First-principles data

Mo(110) [Im3̄m] grown on CaF₂(111) [Fm3̄m], coincidence cell 3 | r2SCAN+rVV10 | shortest interfacial contact distance 2.37 angstrom | dipole potential step across the interface 1.36 eV